Computed values

When CoNaSSe [R3m, #160] is calculated with HSE06, the calculated minimum direct energy gap is 2.24 eV, the calculated energy gap including spin-orbit interaction is 1.41 eV and the calculated min. direct gap (incl. SOC) is 2.18 eV.